DFT results

compound & space group & case & theory & remark & effective carrier density derived from the magnitude of the averaged Hall coefficient at 295 K [×10²² cm⁻³] & 295 K Hall mobility per nm of MFP [cm² V⁻¹ s⁻¹] \\
\hline
Ti$_2$InN & P6$_3$/mmc, #194 & structure optimized with r2SCAN & LAK + Boltzmann transport with a constant mean free path & the same calculation in r2SCAN missed its lab check & 2.45 & 1.63 \\